{"formula": "V2PdAg", "sg": "P4/mmm", "xc": "HSEsol", "elastic stiffness coefficient c13 [GPa]": 132.6, "elastic stiffness coefficient c33 [GPa]": 322.8, "elastic stiffness coefficient c44 [GPa]": 117.5, "Poisson's ratio (Voigt–Reuss–Hill average)": 0.313}
{"formula": "Ga4Al2N5P", "sg": "Cm", "xc": "r2SCAN0", "computed bandgap [eV]": 1.96}
{"formula": "Ag9InSn2", "sg": "P-6m2", "xc": "LDA", "near-Fermi-level density of states (DOS, window half-width ≈ 0.4 eV) [states/eV per atom]": 0.305}
{"formula": "CaMgPd2Si2", "sg": "P-3m1", "xc": "PBEsol+DMFT", "computed bandgap [eV]": 0.00}